{"compound": "Ta substituting for W in amorphous W2N", "system": "site-averaged", "method": "r2SCAN", "remark": "not checked against measurements; a learned potential made the glass; sites were chosen for an easy hop of the host's atom", "binding energy to a neighbouring W vacancy (positive if they attract) [eV]": 0.08, "activation energy of the vacancy hop relative to W's own (barrier difference less binding) [eV]": -0.68}
{"compound": "the gas-phase reaction MoOCl4 + C6H5OH → MoO(OC6H5)Cl3 + HCl", "system": "second reactant: a molecular model of a phenolic hydroxyl; surface modeled: an oxidised carbon mask, or a resist", "method": "ωB97X-D3(BJ)", "reaction entropy at 298 K and 1 bar [J/(mol K)]": -30.5, "zero-point contribution to the reaction enthalpy [kJ/mol]": -10.6}